Calculated properties

With DFT-r2SCAN, we obtain for Al2S3 (Cc, monoclinic) (for T = 300 K) a κ_lat (a axis) of 14 W/(m·K), a LTC along the b-axis of 10 W/(m·K) and a κL along c of 14 W/(m·K).
With r2SCAN+rVV10, we obtain for GeAsP (C2) (at 300 K) a κ_lat (a axis) of 5.4 W/(m·K), a LTC along the b-axis of 22 W/(m·K) and a κL along c of 21 W/(m·K).
With DFT-r2SCAN, we obtain for Ga2SrS4 (I422, tetragonal) (for T = 600 K) a κph of 1.8 W/(m·K), a lattice contribution to thermal conductivity in the isotopically pure limit of 1.8 W/(m·K), a lattice thermal conductivity including grain-boundary scattering (100 nm grains) of 1.5 W/(m·K), a lattice contribution to the thermal diffusivity of 1.0 mm²/s, a heat capacity at constant volume (Cv) of 1.70 MJ/(m³ K) and a heat-capacity-weighted anharmonic linewidth-to-frequency ratio in percent of 5.6.
With r2SCAN+rVV10, we obtain for AuPS2 (Pm, monoclinic) (for T = 300 K) a κ_lat (a axis) of 12 W/(m·K), a LTC along the b-axis of 18 W/(m·K) and a κL along c of 3.4 W/(m·K).
Calculations on AmOBr (P4/nmm) (at 600 K) with r2SCAN+rVV10 yield a κph of 2.3 W/(m·K), a lattice contribution to thermal conductivity in the isotopically pure limit of 2.3 W/(m·K), a lattice thermal conductivity including grain-boundary scattering (100 nm grains) of 2.0 W/(m·K), a lattice contribution to the thermal diffusivity of 1.2 mm²/s, a heat capacity at constant volume (Cv) of 1.96 MJ/(m³ K) and a heat-capacity-weighted anharmonic linewidth-to-frequency ratio in percent of 3.7.
With r2SCAN+rVV10, we obtain for PaOI2 (R3m, rhombohedral) (for T = 300 K) a κ_lat (a axis) of 9.5 W/(m·K), a LTC along the b-axis of 9.5 W/(m·K) and a κL along c of 1.1 W/(m·K).
Calculations on ordered CdTe0.5S0.5 (R3m, rhombohedral) (for T = 300 K) with r2SCAN+rVV10 yield a κph of 3.5 W/(m·K), a lattice contribution to thermal conductivity in the isotopically pure limit of 3.6 W/(m·K), a lattice thermal conductivity including grain-boundary scattering (100 nm grains) of 2.1 W/(m·K), a lattice contribution to the thermal diffusivity of 2.6 mm²/s, a heat capacity at constant volume (Cv) of 1.34 MJ/(m³ K) and a heat-capacity-weighted anharmonic linewidth-to-frequency ratio in percent of 2.4.
Calculations on SnY4Te4 (C2/m, monoclinic) (for T = 300 K) with r2SCAN+rVV10 (remark: metallic, and in good metals electrons carry most of the heat; the lattice part leaves out scattering by electrons, so may be too high) yield a κ_lat (a axis) of 3.5 W/(m·K), a LTC along the b-axis of 6.1 W/(m·K) and a κL along c of 3.9 W/(m·K).
Calculations on MnLa2N3 (Immm, orthorhombic) (for T = 300 K) with DFT-r2SCAN yield a κph of 9.9 W/(m·K), a lattice contribution to thermal conductivity in the isotopically pure limit of 9.9 W/(m·K), a lattice thermal conductivity including grain-boundary scattering (100 nm grains) of 7.0 W/(m·K), a lattice contribution to the thermal diffusivity of 4.3 mm²/s, a heat capacity at constant volume (Cv) of 2.29 MJ/(m³ K) and a heat-capacity-weighted anharmonic linewidth-to-frequency ratio in percent of 1.7.
Calculations on ordered Sr0.75Ca0.25S (P4/mmm, tetragonal) (for T = 300 K) with r2SCAN+rVV10 yield a κph of 9.2 W/(m·K), a lattice contribution to thermal conductivity in the isotopically pure limit of 9.3 W/(m·K), a lattice thermal conductivity including grain-boundary scattering (100 nm grains) of 5.2 W/(m·K), a lattice contribution to the thermal diffusivity of 6.2 mm²/s, a heat capacity at constant volume (Cv) of 1.49 MJ/(m³ K) and a heat-capacity-weighted anharmonic linewidth-to-frequency ratio in percent of 1.2.
Calculations on Y2MnSnO6 (R3) (at 300 K) with r2SCAN+U yield a κph of 7.4 W/(m·K), a lattice contribution to thermal conductivity in the isotopically pure limit of 7.4 W/(m·K), a lattice thermal conductivity including grain-boundary scattering (100 nm grains) of 4.5 W/(m·K), a lattice contribution to the thermal diffusivity of 2.9 mm²/s, a heat capacity at constant volume (Cv) of 2.53 MJ/(m³ K) and a heat-capacity-weighted anharmonic linewidth-to-frequency ratio in percent of 1.9.
With DFT-r2SCAN, we obtain for LiSbO3 (Pnna) (at 300 K) a κ_lat (a axis) of 5.0 W/(m·K), a LTC along the b-axis of 4.3 W/(m·K) and a κL along c of 6.1 W/(m·K).
With r2SCAN+rVV10, we obtain for Ba2SiTe2S2 (P21/m, monoclinic) (for T = 600 K) a κ_lat (a axis) of 0.63 W/(m·K), a LTC along the b-axis of 0.96 W/(m·K) and a κL along c of 0.67 W/(m·K).
With r2SCAN+U, we obtain for perovskite CrHoO3 (for T = 600 K) a κ_lat (a axis) of 4.7 W/(m·K), a LTC along the b-axis of 4.2 W/(m·K) and a κL along c of 4.3 W/(m·K).
Calculations on HfSc3Rb3Se8 (R-3m, rhombohedral) (for T = 300 K) with r2SCAN+rVV10 yield a κ_lat (a axis) of 2.1 W/(m·K), a LTC along the b-axis of 2.1 W/(m·K) and a κL along c of 1.3 W/(m·K).
Calculations on Hf3Sr2O8 (C2/m, monoclinic) (for T = 600 K) with DFT-r2SCAN yield a κph of 3.5 W/(m·K), a lattice contribution to thermal conductivity in the isotopically pure limit of 3.5 W/(m·K), a lattice thermal conductivity including grain-boundary scattering (100 nm grains) of 2.5 W/(m·K), a lattice contribution to the thermal diffusivity of 1.4 mm²/s, a heat capacity at constant volume (Cv) of 2.56 MJ/(m³ K) and a heat-capacity-weighted anharmonic linewidth-to-frequency ratio in percent of 4.3.
With r2SCAN+rVV10, we obtain for GdCsSiS4 (P212121, orthorhombic) (for T = 600 K) a κph of 0.56 W/(m·K), a lattice contribution to thermal conductivity in the isotopically pure limit of 0.57 W/(m·K), a lattice thermal conductivity including grain-boundary scattering (100 nm grains) of 0.51 W/(m·K), a lattice contribution to the thermal diffusivity of 0.38 mm²/s, a heat capacity at constant volume (Cv) of 1.50 MJ/(m³ K) and a heat-capacity-weighted anharmonic linewidth-to-frequency ratio in percent of 4.5.
Calculations on GeAsS (Pnna, orthorhombic) (for T = 300 K) with r2SCAN+rVV10 yield a κ_lat (a axis) of 7.5 W/(m·K), a LTC along the b-axis of 8.0 W/(m·K) and a κL along c of 0.98 W/(m·K).
With r2SCAN+rVV10, we obtain for Sr2GeSe2S2 (Ama2, orthorhombic) (for T = 600 K) a κph of 0.63 W/(m·K), a lattice contribution to thermal conductivity in the isotopically pure limit of 0.64 W/(m·K), a lattice thermal conductivity including grain-boundary scattering (100 nm grains) of 0.56 W/(m·K), a lattice contribution to the thermal diffusivity of 0.41 mm²/s, a heat capacity at constant volume (Cv) of 1.53 MJ/(m³ K) and a heat-capacity-weighted anharmonic linewidth-to-frequency ratio in percent of 5.6.
Calculations on TaAgCs2S4 (Fddd, orthorhombic) (for T = 300 K) with r2SCAN+rVV10 yield a κ_lat (a axis) of 0.72 W/(m·K), a LTC along the b-axis of 0.34 W/(m·K) and a κL along c of 0.34 W/(m·K).
With r2SCAN+U, we obtain for V3CrMg2O8 (R-3, rhombohedral) (for T = 300 K) a κ_lat (a axis) of 32 W/(m·K), a LTC along the b-axis of 32 W/(m·K) and a κL along c of 34 W/(m·K).
With DFT-r2SCAN, we obtain for IrAsSe (Pca21, orthorhombic) (for T = 600 K) a κ_lat (a axis) of 11 W/(m·K), a LTC along the b-axis of 10 W/(m·K) and a κL along c of 12 W/(m·K).
With r2SCAN+rVV10, we obtain for ordered Ba0.5Ca0.5Te (R-3m, rhombohedral) (for T = 600 K) a κph of 2.1 W/(m·K), a lattice contribution to thermal conductivity in the isotopically pure limit of 2.2 W/(m·K), a lattice thermal conductivity including grain-boundary scattering (100 nm grains) of 1.7 W/(m·K), a lattice contribution to the thermal diffusivity of 1.9 mm²/s, a heat capacity at constant volume (Cv) of 1.10 MJ/(m³ K) and a heat-capacity-weighted anharmonic linewidth-to-frequency ratio in percent of 3.6.
With r2SCAN+rVV10, we obtain for Rb3BP2 (C2/c, monoclinic) (for T = 300 K) a κ_lat (a axis) of 0.84 W/(m·K), a LTC along the b-axis of 0.57 W/(m·K) and a κL along c of 0.82 W/(m·K).
With DFT-r2SCAN, we obtain for NASICON-type MgTi4P6O24 (for T = 300 K) a κph of 3.0 W/(m·K), a lattice contribution to thermal conductivity in the isotopically pure limit of 3.0 W/(m·K), a lattice thermal conductivity including grain-boundary scattering (100 nm grains) of 2.4 W/(m·K), a lattice contribution to the thermal diffusivity of 1.4 mm²/s, a heat capacity at constant volume (Cv) of 2.13 MJ/(m³ K) and a heat-capacity-weighted anharmonic linewidth-to-frequency ratio in percent of 2.7.
With DFT-r2SCAN, we obtain for Li2Si3O7 (Pbcm, orthorhombic) (for T = 300 K) a κph of 4.3 W/(m·K), a lattice contribution to thermal conductivity in the isotopically pure limit of 4.4 W/(m·K), a lattice thermal conductivity including grain-boundary scattering (100 nm grains) of 3.6 W/(m·K), a lattice contribution to the thermal diffusivity of 2.0 mm²/s, a heat capacity at constant volume (Cv) of 2.15 MJ/(m³ K) and a heat-capacity-weighted anharmonic linewidth-to-frequency ratio in percent of 1.9.
With r2SCAN+rVV10, we obtain for ordered In0.75Ga0.25Sb (P-43m, cubic) (for T = 600 K) a κph of 5.0 W/(m·K), a lattice contribution to thermal conductivity in the isotopically pure limit of 5.0 W/(m·K), a lattice thermal conductivity including grain-boundary scattering (100 nm grains) of 2.7 W/(m·K), a lattice contribution to the thermal diffusivity of 4.0 mm²/s, a heat capacity at constant volume (Cv) of 1.24 MJ/(m³ K) and a heat-capacity-weighted anharmonic linewidth-to-frequency ratio in percent of 2.1.
With r2SCAN+rVV10, we obtain for TbTlTe2 (R-3m, rhombohedral) (for T = 300 K) a κph of 1.3 W/(m·K), a lattice contribution to thermal conductivity in the isotopically pure limit of 1.3 W/(m·K), a lattice thermal conductivity including grain-boundary scattering (100 nm grains) of 0.99 W/(m·K), a lattice contribution to the thermal diffusivity of 1.1 mm²/s, a heat capacity at constant volume (Cv) of 1.19 MJ/(m³ K) and a heat-capacity-weighted anharmonic linewidth-to-frequency ratio in percent of 3.2.
Calculations on Zn2SrAs2 (P-3m1, trigonal) (for T = 300 K) with DFT-r2SCAN yield a κ_lat (a axis) of 5.9 W/(m·K), a LTC along the b-axis of 5.9 W/(m·K) and a κL along c of 3.3 W/(m·K).
With DFT-r2SCAN, we obtain for InPd2Ti2Sb (I-42d, tetragonal) (for T = 300 K) a κ_lat (a axis) of 12 W/(m·K), a LTC along the b-axis of 12 W/(m·K) and a κL along c of 12 W/(m·K).
Calculations on Co2B (I4/mcm, tetragonal) (for T = 600 K) with DFT-r2SCAN (remark: metallic, and in good metals electrons carry most of the heat; by PBEsol, their part is 49 W/(m K) at 300 K; the lattice part leaves out scattering by electrons, so may be too high) yield a κph of 6.8 W/(m·K), a lattice contribution to thermal conductivity in the isotopically pure limit of 6.8 W/(m·K), a lattice thermal conductivity including grain-boundary scattering (100 nm grains) of 5.1 W/(m·K), a lattice contribution to the thermal diffusivity of 1.5 mm²/s, a heat capacity at constant volume (Cv) of 4.56 MJ/(m³ K) and a heat-capacity-weighted anharmonic linewidth-to-frequency ratio in percent of 7.0.
Calculations on K2NaInP2 (Ibam) (at 300 K) with r2SCAN+rVV10 yield a κ_lat (a axis) of 2.1 W/(m·K), a LTC along the b-axis of 1.6 W/(m·K) and a κL along c of 2.6 W/(m·K).